Computed values

1. rocksalt cadmium selenide: r2SCAN meta-GGA absorption of a small sphere in water (400 to 700 nm) 3.2 μm²/μm³, absorption of a small sphere in water (700 to 1350 nm) 0.14 μm²/μm³
2. potassium metagermanate (K2GeO3) (space group Cmc21): r2SCAN meta-GGA nearest neighbours (Ge–O) 1.73 Å, nearest neighbours (K–O) 2.66 Å